DFT results

Within r²SCAN+U, nickel tin fluoride (NiSnF4) (C2/c, No. 15) is found to have an atomic volume of 16 Å^3/atom.
Within r²SCAN, ordered Ti2In0.5Ga0.5N (P-6m2, No. 187) is found to have a Ti–N nearest-neighbor distance of 2.08 Å, a Ti–Ga nearest-neighbor distance of 2.77 Å and a Ti–In nearest-neighbor distance of 2.97 Å.
Mg2Pd6BP (P-1, No. 2) was studied in r²SCAN, where its intensity reflection coefficient at 450 nm equals 48 %, its intensity reflection coefficient at 550 nm equals 51 %, its intensity reflection coefficient at 633 nm equals 52 % and its intensity reflection coefficient at 650 nm equals 52 %.
niobium cobalt phosphide (Nb4CoP) (P4/mcc, No. 124) was studied in r²SCAN (remark: metallic, and in good metals electrons carry most of the heat), where its carrier thermal conductivity at 300 K according to the Wiedemann–Franz law equals 6.4 W/m·K, its Pugh's ratio B/G equals 1.87, its longitudinal speed of sound equals 6.54 km/s, its shear sound velocity equals 3.65 km/s, its average sound velocity equals 4.06 km/s, its Debye temperature (ΘD) equals 484 K and its minimum lattice thermal conductivity κ_min equals 1.2 W/m·K.
Within r²SCAN shifted to the HSE06 gap, nickel gallium sulfide (NiGa2S4) (C2, No. 5) is found to have a nb(589 nm) of 2.50, an index of refraction along a at a wavelength of 589 nm of 2.54 and a n(589 nm, E ⊥ ab) of 2.68.
Within r²SCAN+U+rVV10, Cu2AsCl6 (C2/c, No. 15) is found to have a density of electronic states at εF of 0.36 per eV per atom.
Within r²SCAN, the Zr-Ti-Pd compound Zr2TiPd9 (P4/mmm, No. 123) is found to have a Zr 4d PDOS at EF (states/eV/Zr atom) of 0.15, a Ti 3d PDOS at EF (states/eV/Ti atom) of 1.30 and a Pd 4d PDOS at EF (states/eV/Pd atom) of 0.043.
Within r²SCAN + spin-orbit coupling, Na3AsSe4 (I-43m) is found to have a r2SCAN-calculated gap including spin-orbit effects of 0.81 eV.